| compound | space group | case | functional | remark | result |
|---|---|---|---|---|---|
| bixbyite yttrium(III) oxide | - | Fe replacing Y (Fe_{Y}), 6-coordinate Y site, mean Y–O bond length 2.28 Å, spin-only moments 5 μB (charge 0) and 4 μB (charge -1) | DD-r2SCAN | - | transition level above valence band (0/-1) 4.13 eV; transition level below conduction band (0/-1) 2.69 eV |
| ordered Hf0.5Zr0.5O2 | No. 7 | Si replacing Hf (Si_{Hf}), total magnetic moment 0 μB for q = 0 and 1 μB for q = -1, metastable configuration at q = 0 | DD-r2SCAN | - | transition level above valence band (0/-1) 5.14 eV; transition level below conduction band (0/-1) 1.19 eV |
| quartz (silicon(IV) oxide) | No. 154 | Li–Zr complex (Li_{i}–Zr_{Si}), global-minimum configuration found for each charge state | DD-r2SCAN | not checked against measurements | transition level above valence band (+1/0) 7.75 eV; pressure coefficient of the transition level's height above the valence band (+1/0) 134 meV/GPa; pressure coefficient of the transition level's depth below the conduction band (+1/0) -5 meV/GPa |
| zinc blende cadmium(II) sulfide | No. 216 | Bi replacing S (Bi_{S}) | G0W0 from r2SCAN + r2SCAN relaxation energies | spin-orbit coupling matters here, and is left out; a charge may not be stable; an unsure finite-size correction; not converged with the cell's size; not checked against measurements | transition level above valence band (+5/+3) 0.10 eV |
| sphalerite (zinc(II) sulfide) | - | Ga replacing Zn (Ga_{Zn}) | DD-RSH-CAM | this method missed its lab check | transition level above valence band (+1/-1) 3.77 eV; transition level below conduction band (+1/-1) 0.32 eV |
| ferroelectric orthorhombic zirconium oxide | - | Cl at an interstitial site (Cl_{i}) | DD-RSH-CAM | a lower state may be missing; the guest may have taken a host atom's site; a charge may not be stable; this method missed its lab check | transition level above valence band (-1/-2) 5.52 eV; transition level below conduction band (-1/-2) 0.96 eV |
| Hf adsorbed on free-standing monolayer 1T-SnS2 | - | - | dielectric-dependent range-separated hybrid r2SCAN | depends on the cell's size; the adatom has sunk in, nearly as a split interstitial; the same atoms are lower as another defect; such values missed their lab check | transition level above valence band (+1/0) 2.52 eV; transition level below conduction band (+1/0) 1.07 eV; transition level relative to the vacuum level (+1/0) -5.51 eV |
| Si2CN4 (silicon carbodiimide nitride) | No. 41 | Cr replacing C (Cr_{C}) | DD-RSH-CAM | less sure for a partly filled d or f shell; this method missed its lab check | transition level above valence band (+2/+1) 1.24 eV; transition level below conduction band (+2/+1) 6.21 eV; transition level above valence band (+1/0) 2.57 eV; transition level below conduction band (+1/0) 4.88 eV; transition level above valence band (0/-1) 3.94 eV; transition level below conduction band (0/-1) 3.52 eV |
| rhombohedral dibismuth tritelluride | - | Ge replacing Bi (Ge_{Bi}) | r2SCAN+rVV10 with HSE06 band edges + a hydrogenic model with r2SCAN's band mass | spin-orbit coupling matters here, and is left out; this method missed its lab check | transition level above valence band (0/-1) 0.00 eV; transition level below conduction band (0/-1) 0.84 eV |
| wurtzite AlN | P63mc | Ca on Al's site next to interstitial H, net spin 1 μB at charge +1 and 0 μB at charge 0 | hybrid DFT (HSE06) | - | transition level above valence band (+1/0) 0.49 eV; transition level below conduction band (+1/0) 5.10 eV |
| beta-gallia | - | Li–Fe complex (Li_{i}–Fe_{Ga}), global-minimum configuration found for each charge state | DFT (r2SCAN) | the pair may not be bound; not checked against measurements | transition level above valence band (+2/+1) 0.17 eV; pressure coefficient of the transition level's height above the valence band (+2/+1) 15 meV/GPa; pressure coefficient of the transition level's depth below the conduction band (+2/+1) 30 meV/GPa |
| single In impurity atom in densified SiO2 glass | - | ensemble mean over amorphous models, lowest-energy site in each | PBEsol on r2SCAN geometries | not checked against measurements; the glass is a bond-switching model | transition level above valence band (+3/+1) 0.39 eV; transition level above valence band (+1/0) 4.76 eV |